Computed values

[DFT-r2SCAN] amorphous-phase InGaZnO4, In atom (bonded to 5 O; to 6 O without the defect; 2.62 Å from the defect) at interstitial H (charge +1; as a hydroxyl; nearest metals Ga at 2.5 Å, In at 2.6 Å, In at 2.7 Å, In at 2.9 Å and Ga at 2.9 Å) (remark: not checked against measurements; a learned potential made the glass; includes a lasting rearrangement of the glass; without the cell's charged background, about 0.2 eV higher per unit of positive charge; with the core hole its sign may differ): initial-state In 1s binding energy relative to the average for indium in the defect-free film = 0.21 eV, defect-induced initial-state shift in the In 1s binding energy of the same atom = 0.05 eV